r²SCAN predicts that tetragonal YLuH4 (P4/mmm) (1/1 superlattice) has a volume of 11.0 Å³ per atom.
MACE-MPA-0 (machine-learned potential) predicts that orthorhombic TiAuAl (Immm) has a volume of 16.5 Å³ per atom.
PBEsol+D3(BJ) predicts that hexagonal NaICl2 (P63/mmc) has a volume of 29.5 Å³ per atom.
SCAN+rVV10 predicts that hexagonal Ir2B3 (P63/mmc) has a volume of 10.0 Å³ per atom.